{"compound": "amorphous indium gallium oxide with an atomic In:Ga ratio of 2:1", "system": "O atom (bonded to 3 In; 2.94 Å from the defect) at an O vacancy holding one H (charge +1; as H on metal; the missing O was bonded to 2 In and 1 Ga; nearest metals Ga at 1.9 Å, In at 2.1 Å, In at 2.4 Å, Ga at 3.0 Å and In at 3.1 Å)", "method": "r2SCAN meta-GGA", "remark": "not checked against measurements; a learned potential made the glass; without the cell's charged background, about 0.2 eV higher per unit of positive charge; with the core hole its sign may differ", "initial-state O 1s binding-energy shift (relative to its element's mean in the defect-free film) [eV]": 0.00, "initial-state O 1s binding-energy shift (relative to the same atom without the defect) [eV]": 0.30}
{"compound": "α-cristobalite SiO2(101) with 4.9 single silanols per nm²", "system": "reaction O-GaMe2* + OH → O-GaMe(CH2)* + H2O (hydrogen abstraction by a radical; following O-H* + GaMe3 → O-GaMe2* + CH4; the grafted Ga is bonded to one O and one OH of the surface), 1.63 nm² cell", "method": "HSE06-D3(BJ)//r2SCAN+rVV10", "remark": "not checked against measurements", "reaction energy (from the separated reactants to the separated products) [eV]": -0.71, "reaction energy (from the separated reactants to the adsorbed products, before desorption) [eV]": -0.92, "desorption energy of the gaseous product [eV]": 0.21}
{"compound": "decomposition of surface-bound HCHO to surface-bound HCO and H on Ir(111) with 7.8 coadsorbed CO per nm²", "system": "1.03 nm² surface supercell", "method": "harmonic transition-state theory on r2SCAN+rVV10//rev-vdW-DF2", "remark": "the same calculation in rev-vdW-DF2 missed its lab check on clean surfaces' barriers; the layer rearranges into a higher form than its reference, and a lower one may exist; any barrier to entering the layer is left out; the saddle is mainly another motion than the bond's breaking", "log10 of the reaction probability per collision from the gas (300 °C, if the layer doesn't block it)": 0.0}
{"compound": "epitaxial Al0.25Ga0.75N on GaN(0001) with no misfit strain relaxation", "system": "N atom (bonded to 4 Ga at 1.92 to 1.97 Å; 3.2 Å from the defect's centre; 3.5 Å into the GaN from the interface at the N face (000-1) of GaN) at an N vacancy (charge -1; 3.6 Å into the GaN from the interface at the N face (000-1) of GaN) in a stack", "method": "HSE06 ΔSCF", "remark": "atoms' shifts narrowly missed their lab check; one small model of the interface; the alloy is an ordered stand-in", "core-level N 1s binding-energy shift (relative to the same atom without the defect) [eV]": -0.63}
{"compound": "the gas-phase ligand exchange W(CH3)6 + AlH3 → WH(CH3)5 + AlH2(CH3)", "method": "transition-state theory with Eckart tunneling on ωB97M-V//ωB97X-D3(BJ) (ωB97X-V for some structures)", "remark": "not checked against measurements; overstated, as the saddle lies below the reactants", "log10 of the rate constant in cm³ molecule⁻¹ s⁻¹ (100 °C, high-pressure limit)": -11.3, "log10 of the rate constant in cm³ molecule⁻¹ s⁻¹ (200 °C, high-pressure limit)": -11.7, "log10 of the rate constant in cm³ molecule⁻¹ s⁻¹ (300 °C, high-pressure limit)": -12.0, "log10 of the rate constant in cm³ molecule⁻¹ s⁻¹ (400 °C, high-pressure limit)": -12.2}
{"compound": "c-BP", "system": "Br_{P}", "method": "r2SCAN meta-GGA", "Bader charge of the Br atom (defect charge +2) [e]": -0.39, "Bader charge of the Br atom (defect charge +1) [e]": -0.32, "Bader charge of the Br atom (defect charge 0) [e]": -0.30}
{"compound": "RhSi", "space_group": "Pnma, #62", "system": "Sn diffusion by exchange with a vacancy, substitutional on the Si site, paired with a Si vacancy, b < a < c setting, chemical potentials limited by the elemental phases or spontaneous vacancy formation, competing compounds neglected", "method": "PBEsol on r2SCAN geometries", "remark": "the same calculation in r2SCAN missed its lab check; diffusion in real samples may be far faster", "activation energy of diffusion with equilibrium vacancies (Rh-rich) [eV]": 2.62, "activation energy of diffusion with equilibrium vacancies (Si-rich) [eV]": 4.39}
{"compound": "InGaZnO4 in a low-density amorphous state at 5.53 g/cm³", "system": "O atom (neighbours Ga at 1.90 Å (which has 5 O), In at 2.06 Å (5 O), In at 2.18 Å (6 O)), quenched sample no. 6, free of defects, convolved with a 1 eV broadening function, energies calibrated on the observed peak of ZnO", "method": "LAK with a full core hole on r2SCAN geometries", "remark": "such values missed their lab check; a learned potential made the glass", "onset of the O K-edge absorption (where the cross-section reaches 0.25 Mb) [eV]": 531.07, "centroid of the O K-edge absorption (over 528 to 548 eV) [eV]": 538.42, "peak energy of the O K-edge absorption (1st of 4 peaks) [eV]": 532.0, "peak energy of the O K-edge absorption (2nd of 4 peaks) [eV]": 534.5, "peak energy of the O K-edge absorption (3rd of 4 peaks) [eV]": 537.8, "peak energy of the O K-edge absorption (4th of 4 peaks) [eV]": 543.3}
{"compound": "the reaction Pt(CH3)3(Cp)* → Pt(CH3)3* + (Cp)* on Si-terminated PtSi(011) (axes b < a < c) precovered with 3.8 N(CH3)2 per nm²", "system": "1.58 nm² cell", "method": "r2SCAN+rVV10//rev-vdW-DF2", "remark": "the same calculation in rev-vdW-DF2 missed its lab check on clean surfaces' barriers; DFT didn't follow the whole path", "activation barrier from the adsorbed reactant [eV]": 0.99, "energy of the transition state relative to the gas-phase reactant [eV]": 0.39}
{"compound": "interstitial H near the interface of GeO2 on Ge(111)", "system": "6.2 Å into the Ge from interface 1, bonded to 2 Ge at charge +1, bonded to 1 Ge at charge -1", "method": "HSE06 hybrid DFT", "remark": "one site in one model; this method missed its lab check", "transition level above valence band of Ge (+1/-1) [eV]": 0.32, "transition level below conduction band of Ge (+1/-1) [eV]": 0.35, "transition level above valence band of amorphous GeO2 (+1/-1) [eV]": 3.57, "transition level below conduction band of amorphous GeO2 (+1/-1) [eV]": 1.62}
{"compound": "Mn at a Ni site of the [001] Σ5 (210) symmetric tilt grain boundary in C1 (CaF2-type) NiSi2", "system": "substituting for Ni on the boundary plane, one solute atom per 1.30 nm²", "method": "r2SCAN meta-GGA", "remark": "not checked against measurements", "segregation energy from a substitutional site in bulk NiSi2 (negative if bound) [eV]": 0.48}
{"compound": "Mo", "space_group": "Im-3m", "system": "C-S pair (interstitial C and S on Mo's site), 108-site supercell", "method": "RPBE on rescaled r2SCAN geometries", "remark": "not checked against measurements; the interaction reaches far, so further shells and periodic images may matter", "binding energy (of the most stable configuration found, positive if they attract) [eV]": 0.787}
{"compound": "2H-MoS2", "space_group": "P63/mmc", "system": "F on S's site next to O on S's site, 2H polytype, at the measured lattice, charge +1, C3v symmetry, local vibrational mode: the highest of 3, shared by the defect's F and O", "method": "r2SCAN meta-GGA", "isotope shift of the harmonic wavenumber (¹⁸O in place of ¹⁶O at the defect's O) [cm-1]": -24.0}
{"compound": "bulkward diffusion of S at C54-phase TiSi2(131) (Si/Ti termination)", "system": "axes a < b < c, 1.4 S atoms/nm², from its most stable site on the surface to that 2.15 to 4.3 Å deep", "method": "r2SCAN+rVV10 on rescaled rev-vdW-DF2 geometries", "remark": "not checked against measurements; the saddle leads to a state with a displaced host atom", "overall barrier (without zero-point energy) [eV]": 5.46}
{"compound": "gas-phase protolysis Rh(C2H4)2(acac) + HBr → Rh(C2H4)2Br + Hacac", "system": "Hacac: acetylacetone (enol), acac: acetylacetonate", "method": "r2SCAN-D4//ωB97X-D3(BJ)", "remark": "the same calculation in ωB97M-V missed its lab check on transition metals' reaction enthalpies", "reaction enthalpy at 298 K [kJ/mol]": 42.5}
{"compound": "amorphous indium zinc oxide with an atomic In:Zn ratio of 5:1", "system": "In atom (bonded to 6 O; 3.79 Å from the defect) at an O vacancy holding two H (charge 0; as two H on metals; the missing O was bonded to 2 In and 1 Zn; nearest metals Zn at 1.9 Å, In at 2.2 Å, In at 2.4 Å, Zn at 3.2 Å and In at 3.4 Å)", "method": "r2SCAN meta-GGA", "remark": "not checked against measurements; a learned potential made the glass; the structure isn't a minimum in HSE06; with the core hole its sign may differ", "initial-state In 1s binding-energy shift (relative to its element's mean in the defect-free film) [eV]": -0.12, "initial-state In 1s binding-energy shift (relative to the same atom without the defect) [eV]": -0.03}